* monoclinic Rh₂Al₉ (space group P2₁/c, #14): r2SCAN real part of the dielectric constant at a wavelength of 633 nm 3.6, ε2 at 633 nm 28
* triclinic C₅H₁₀N₃O₄P (space group P1̄, #2): r2SCAN+rVV10 DOS effective mass md* of the conduction band 8.2 m₀, effective conduction band density of states (300 K) 5.9e+20 cm^-3, energy separation between the two lowest conduction bands 0.00 eV, mh 13 m₀, m*_DOS,h 15 m₀, valence band effective density of states Nv at 300 K 1.4e+21 cm^-3
* monoclinic Y₄RuIr (space group P2₁/c, #14): r2SCAN formation energy -0.49 eV/atom
* triclinic C₂₈H₄₆Ni (space group P1̄, #2): r2SCAN+rVV10 mean atomic volume 7.9 A^3/atom
* orthorhombic Sr₂PbNiO₅ (space group Cmc2₁, #36): r2SCAN+U shifted to the HSE06 gap RI (long-wavelength limit) 2.13, clamped-ion dielectric permittivity ε(∞) 4.52, refractive index at 589 nm 2.24, birefringence in the long-wavelength limit 0.160, double refraction for 589 nm light 0.300, lowest photon energy with direct absorption coefficient α_dir ≥ 1 μm⁻¹ 1.82 eV
* Ca2ZnGa (space group P4/mmm): r2SCAN DOS at EF 0.51 per eV per atom
* monoclinic Sr₂Mn(CO₃)F₅ (space group P2₁/c, #14): r2SCAN+U effective electron mass at 16° to the a* axis 16 m₀, electron effective mass in a direction tilted 16 degrees from the c axis 18 m₀, me* along b 30 m₀
* hexagonal Sc₅Al₄ (space group P6₃/mcm, #193): r2SCAN plasma frequency 2.03 eV, rms Fermi velocity ⟨v_F²⟩^(1/2) 1.98 ×10⁵ m/s, bulk resistivity × electron mean free path 26.4 ×10⁻¹⁶ Ω m², minimum plasma energy ħω_p 1.53 eV, ωp,max 2.76 eV, product of resistivity and electron mean free path along the most favourable axis 15.4 ×10⁻¹⁶ Ω m²
* tetragonal Cs₂TlIBr₂ (space group I4/mmm, #139): r2SCAN+rVV10 electron effective mass 0.40 m₀
* Mg8IrGe2 (space group C2/m): r2SCAN plasma frequency 3.06 eV, rms Fermi velocity ⟨v_F²⟩^(1/2) 5.84 ×10⁵ m/s, bulk resistivity × electron mean free path 32.8 ×10⁻¹⁶ Ω m², minimum plasma energy ħω_p 2.04 eV, ωp,max 3.57 eV, product of resistivity and electron mean free path along the most favourable axis 25.5 ×10⁻¹⁶ Ω m²
* hexagonal Mg₆Cd₂Ga (space group P6̄2m, #189): r2SCAN ε2 at 3 eV excluding the intraband (Drude) term 6.7, ε2 at 5 eV excluding the intraband (Drude) term 1.3
* Zr2In3 (space group Fdd2): r2SCAN absorption cross section per unit volume of a small sphere in water from 400 to 700 nm 13 μm²/μm³, absorption cross section per unit volume of a small sphere in water from 700 to 1350 nm 4.8 μm²/μm³
* YZnSn2 (space group P4/nmm): r2SCAN electric field gradient Vzz at Y 0.62 ×10²¹ V/m², ηQ(Y) 0.00, electric field gradient Vzz at Zn -1.56 ×10²¹ V/m², ηQ(Zn) 0.00, magnitude of the Zn quadrupole coupling constant 4.60 MHz, frequency of the uppermost Zn NQR line 1.38 MHz
* monoclinic CdSnGeO₅ (space group C2/c, #15): r2SCAN n(Ge 4s) per atom summed over filled states 0.5, band center ε_4s − E_VBM of occupied Ge states -6.98 eV, n(Ge 4p) per atom summed over filled states 1.0, band center ε_4p − E_VBM of occupied Ge states -3.84 eV, n(O 2p) per atom summed over filled states 5.1, band center ε_2p − E_VBM of occupied O states -2.19 eV
* monoclinic Eu₂Os₃B₅ (space group C2, #5): r2SCAN net spin moment 0.00 μ_B/atom
* monoclinic Cs₂LuP₂S₇ (space group C2, #5): r2SCAN+rVV10 mean Bader atomic volume of cesium 36.8 Å3, mean Bader atomic volume of lutetium 14.4 Å3, mean Bader atomic volume of phosphorus 10.3 Å3, mean Bader atomic volume of sulfur 29.9 Å3